formula, symmetry, system, theory, result
InGaPSb, Pmm2, -, PBE, cell length a 4.253 angstrom; lattice parameter b 4.313 angstrom; c lattice constant 6.130 angstrom; calculated density 4.981 g cm⁻³; mean nearest-neighbour (NN) spacing 2.559 angstrom
Sb3O7F, Cmmm, "(010) biaxial strain, ε = +1%", PBE, cell length a 6.572 angstrom; lattice parameter b 10.95 angstrom; c lattice constant 3.871 angstrom; calculated density 5.919 g cm⁻³; mean nearest-neighbour (NN) spacing 1.994 angstrom; distance from oxygen to the closest atom in its first coordination shell 1.935 angstrom